compound & system & theory & remark & result \\
\hline
the aqueous cleavage of the Si-N bond of SiH3-NHSiH3 (a cluster model of hydrogen-rich nitride or polysilazane) by water (helped by H3PO4) & 3 further explicit waters, etchant at 1 mol/L, associative path & r2SCAN-D4/SMD//B3LYP-D4 & this method missed its lab check; in ωB97M-V/SMD it lies below a neighboring minimum, so is no barrier from that side & ΔG(TS2, Si–N cleavage + H transfer) vs. separated reactants at 25 °C 15.1 kJ mol⁻¹ \\
Ge–Ge bond cleavage in GeH(GeH$_{3}$)(SiH$_{3}$)-GeH$_{3}$ (SiGe cluster model) by H2O in aqueous solution & direct pathway with no adduct intermediate, in pure water, 3 extra water molecules treated explicitly & r2SCAN-D4/SMD//B3LYP-D4 & this method missed its lab check; in ωB97M-V/SMD it lies below a neighboring minimum, so is no barrier from that side & ΔG(TS2, Ge–O cleavage + H transfer) vs. separated reactants at 25 °C 154.0 kJ mol⁻¹ \\
Si(OH)$_{3}$–N(CH$_{3}$)$_{2}$ + H2O (aqueous Si–N cleavage assisted by H$_{3}$PO$_{4}$, SiCN cluster model) & 3 additional explicit water molecules, 1 M etchant, associative mechanism & r2SCAN-D4/SMD//B3LYP-D4 & this method missed its lab check; in ωB97M-V/SMD it lies below a neighboring minimum, so is no barrier from that side & G(TS2) − G(separated reactants) for H transfer at 25 °C -27.8 kJ mol⁻¹ \\
the aqueous cleavage of the Si-N bond of Si(NH2)2-NH in the ring Si(NH2)2NH(SiH2NH) (a cluster model of silicon nitride) by H3PO4 & 3 further explicit waters, etchant at 1 mol/L, associative path & PBE0-D3(BJ)/SMD//B3LYP-D4 & this method missed its lab check; in ωB97M-V/SMD it lies below a neighboring minimum, so is no barrier from that side & ΔG‡ of TS2 (2 H transfers) measured from the separated reactants at 25 °C -48.6 kJ mol⁻¹ \\